Calculated properties

| Compound | Symmetry | Case | Theory | Remark | Result |
|---|---|---|---|---|---|
| InAl3As4 | P-43m | P on Al's site, an ordered alloy | DD-RSH-CAM | - | ZPL energy for hole capture by the 0 charge state 1.20 eV; Franck-Condon shift dFC for capture of a hole by a center of charge 0 0.18 eV; mean phonon energy Eph for capture of a hole by the 0 charge state 29 meV; S (Huang–Rhys, lower bound) for h⁺ capture at q = 0 6.3; classical barrier ΔEb for non-radiative hole capture in the 0 charge state 1.40 eV; luminescence band maximum for radiative capture of a hole by the defect with charge 0 1.02 eV |
| gaseous RhI4 | - | name: rhodium tetraiodide | r2SCAN-D4//ωB97X-D3(BJ) | not checked against measurements; a ground state's spin is unsure; this method's vertical and adiabatic electronic energies are in an impossible order, so at least one is poor | adiabatic ionisation potential (AIP) for forming the rearranged cation 9.04 eV |
| exchange reaction SiH₂ClCH₃(g) + SiH₄(g) → SiH₃Cl(g) + SiH₃CH₃(g) | - | - | ωB97X-D3(BJ) | - | entropy of the singlet transition state relative to the separated reactants at 298 K and 1 bar -157.9 J/(mol K); change in zero-point energy on going from the free reactants to the singlet transition state 10.2 kJ/mol |
| non-crystalline Ti₃₀Al₄₅C₂₅ | - | rapidly cooled from the liquid state | PBEsol | some light atoms bonded to each other; a learned potential made the glass | typical distance from each C atom to its closest C neighbor 2.87 Å; typical C→Ti NN distance 2.07 Å; typical C→Al NN distance 2.03 Å; typical distance from each Ti atom to its closest Ti neighbor 2.88 Å; typical Ti→Al NN distance 2.68 Å; typical distance from each Al atom to its closest Al neighbor 2.63 Å |
| ordered In₀.₅Al₀.₅P | P4̄m2 | Hf-on-In substitution | HSE06 | a further charge may be stable; this method missed its lab check | maximum stable charge state, q_max 1 e; q_min (lowest stable charge state) 0.00 e |
| amorphous Ga-Zn oxide (Ga:Zn = 1:5) | - | O atom (bonded to 1 Ga and 3 Zn; 3.53 Å from the defect) at interstitial H (charge -1; as a hydroxyl; nearest metals Zn at 2.3 Å, Zn at 2.3 Å, Zn at 2.4 Å, Zn at 2.6 Å and Zn at 2.9 Å) | r2SCAN | such values missed their lab check; a learned potential made the glass; it may ionize in a larger cell; metals trap two of the electrons, and in HSE06 such forms are almost never as stable as charge +1; includes a lasting rearrangement of the glass | ¹⁷O QCC (C_Q) -1.31 MHz; η (EFG) 0.68 |
| V_Si near the interface of HfO₂/SiO₂ on Si(110) | - | Si side of interface 1 (upper Si(110) face adjoining SiO₂), depth 6.5 Å, site with 4 Si neighbors | HSE06 | one site in one model; a nearby site is lower; a lower state of another sort isn't counted; a broken-symmetry spin state; this method missed its lab check | 0/-1 trap level above the silicon valence band edge 0.72 eV; separation of the Si conduction-band bottom from the 0/-1 charge-state transition level, E_CBM − ε 0.41 eV; (0/-1) charge transition level above the VBM of amorphous SiO₂ 4.27 eV; trap depth below the conduction band of amorphous SiO₂, 0/-1 transition 3.20 eV; (0/-1) charge transition level above the VBM of amorphous HfO₂ 3.59 eV; trap depth below the conduction band of amorphous HfO₂, 0/-1 transition 1.97 eV |
| tetragonal (P42/nmc) Hf0.5Zr0.5O2 | - | clamped to the polar phase's (011) plane at -2% biaxial strain, in its own lowest orientation, one quasi-random Hf16Zr16O64 cell | HSE06 on r2SCAN+rVV10 geometries | not checked against measurements | HOMO offset relative to the polar Pca2_1 film, with levels aligned at the anions -0.15 eV; conduction band minimum relative to that of the polar Pca21 film (aligned at the anions) 0.02 eV |